Simulation summary

| formula | space group | theory | result |
|---|---|---|---|
| hexagonal yttrium orthoaluminate | - | HSE06 | calculated smallest valence-to-conduction band separation at the same k-point 5.70 eV |
| Th2Co12Ni5 | R-3m | r2SCAN | maximum magnetic moment on an individual atom 1.85 μ_B; saturation magnetisation μ_0M_s 1.03 T; unsigned degree of spin polarisation at E_F 63 %; energetic preference for ferromagnetism over the lowest-lying alternative ordering 93 meV per magnetic atom |
| AcMgPTe | P21/c | HSE06 | calculated VBM–CBM gap 1.29 eV |
| Ra2BiTaO6 | P3m1 | HSE06 | calculated smallest valence-to-conduction band separation at the same k-point 4.54 eV; mass per unit volume 7.29 g cm⁻³; energy relative to competing phases 179 meV per atom |